{"compound": "Ba2SrTeO6", "space_group": "R-3", "system": "wavelength: 172", "method": "HSE06", "172 nm refractive index calculated with the HSE06 hybrid functional": 2.40, "birefringence Δn (λ = 172 nm, HSE06 bands)": 0.087}
{"compound": "GeIBr", "space_group": "P-3m1", "method": "HSE06", "m*_DOS,h (HSE06) [m_e]": 5.80, "N_v*K* for holes (HSE06)": 4.9, "HSE06 hole effective mass along the lightest direction [m_e]": 1.83, "maximum effective mass of holes over all directions with the HSE06 hybrid functional [m_e]": 2.10, "smallest HSE06 direct gap between the top two valence bands near the band edge [eV]": 0.16, "assured valence-band Fermi surface complexity factor N_v*K* from HSE06": 4.9}
{"compound": "orthorhombic barium indium oxide", "method": "r2SCAN", "density ρ [g cm⁻³]": 6.33, "E_hull (compound itself excluded from the hull) [meV per atom]": 2, "cohesive energy per atom [eV atom⁻¹]": 4.87}
{"compound": "Cd2CaSe3", "space_group": "No. 9", "method": "r2SCAN", "average volume per atom [A^3/atom]": 31}
{"compound": "Ga3AgAs2Se2", "space_group": "No. 115", "method": "r2SCAN", "calculated bandgap [eV]": 0.4}
{"compound": "Mg2Te3O8", "space_group": "No. 15", "method": "Boltzmann equation in r2SCAN", "off-diagonal fraction κ_OD/κ_L at room temperature (BTE, r2SCAN) [%]": 13.00, "anisotropy factor κ_lat(max)/κ_lat(min) at room temperature from the BTE with the r2SCAN meta-GGA": 1.42, "lattice contribution to the thermal conductivity along the least conducting axis at room temperature, calculated by solving the BTE with the r²SCAN functional [W/(m K)]": 2.79, "r2SCAN Boltzmann-equation mean phonon linewidth relative to frequency at room temperature [%]": 2.30, "isotropic average of the lattice thermal conductivity tensor at room temperature (Boltzmann transport, r2SCAN meta-GGA) [W/(m K)]": 3.23}
{"compound": "CrInCl6", "space_group": "No. 5", "method": "HSE06", "calculated bandgap [eV]": 4.3}
{"compound": "Na2BaGeO4", "space_group": "I-42m", "system": "temperature: 300", "method": "Boltzmann equation in the hybrid HSE06", "average κ_L at room temperature (HSE06, BTE) [W/(m K)]": 2.04, "smallest principal value of the HSE06 BTE lattice thermal conductivity tensor at room temperature [W/(m K)]": 1.59, "lattice thermal conductivity anisotropy ratio κ_max/κ_min at room temperature (BTE, HSE06)": 1.43, "HSE06-BTE average phonon linewidth normalized by frequency at room temperature [%]": 4.62, "ratio of coherences' conductivity κ_C to total lattice thermal conductivity at room temperature (Boltzmann equation, HSE06) [%]": 17.50}
{"compound": "ZnSiAsP", "space_group": "I212121", "system": "(110) surface", "method": "r2SCAN+rVV10", "surface formation energy [J m⁻²]": 1.0}
{"compound": "Sr4Cd3Si5", "space_group": "P63/mmc", "system": "(11-22) surface", "method": "r2SCAN", "E_vac − E_F [eV]": 3.4}
{"compound": "Cr2B3", "space_group": "No. 63", "method": "r2SCAN", "magnetic moment per atom [μB/atom]": 0.0}
{"compound": "In2Ba4Te2Se5", "space_group": "No. 44", "system": "temperature: 600, bands: hse06, carriers: electrons, doping: 19", "method": "strained cells' stresses (r2SCAN)", "P-wave modulus (AMSET input) [GPa]": 38}